DFT results

SnGeSi7C3 (Cm), -4.5% biaxial strain in the (001) plane | r2SCAN | volume: 14.8 Å³ per atom
orthorhombic CO2 (Pbcn, orthorhombic) | HSE06+D3 | lattice constant a: 4.864 Å | lattice constant b: 6.423 Å | lattice constant c: 5.939 Å | density: 1.575 g/cm³ | mean distance to the nearest neighbour: 1.162 Å | shortest distance from C to its first shell of neighbours: 1.162 Å [expt.: CO2 (solid, Pa-3): density 1.565 g/cm³ (193 K)]
triclinic Ga3AlP2SbAs (P1, triclinic), at 4 GPa | GFN1-xTB (tight binding) | volume: 22.4 Å³ per atom
GaAlS2 (P-6m2) | PET-OMAD-S+D3(BJ) (machine-learned potential) | elastic constant C44: 14.99 GPa | Poisson's ratio (Hill average): 0.247
Ir4Pt6Ni2CuAu3 (P1) | HSE06 | calculated band gap: 0.00 eV
cubic C4H12Br4FeAs (F-43m, cubic), at 3 GPa | rVV10 | net moment: 0.23 μB per atom
triclinic Sn2S3Se (P-1, triclinic), -1.2% biaxial strain in the (001) plane | PBEsol0 | calculated smallest direct gap: 2.192 eV
monoclinic NbMo4 (C2/m, monoclinic) | r2SCAN | volume: 16.1 Å³ per atom
orthorhombic CoC4N2H4Br2 (Cmmm, orthorhombic) | HSE06 | largest spin moment on one atom: 0.911 μB
monoclinic Ga4Al3InAs6Sb2 (Cm, monoclinic), +2.4% uniaxial strain along [100] | GLLB-SC | calculated band gap: 0.70 eV
hexagonal Hf3RhCo2Al3 (P-62m, hexagonal) | r2SCAN | elastic constant C33: 177.9 GPa | elastic constant C44: 101.7 GPa | Poisson's ratio (Hill average): 0.338 | longitudinal speed of sound in a polycrystal: 4.973 km/s | transverse speed of sound in a polycrystal: 2.458 km/s | elastic Debye temperature: 327.7 K
wurtzite ZnS (P63mc) | RPA@r²SCAN (remark: doubtful: it includes the strain energy of another functional's geometry) | energy of formation: -1.09 eV per atom [expt.: ZnS (zincblende, F-43m): formation enthalpy -206 kJ/mol, or -1.068 eV/atom (298.15 K)]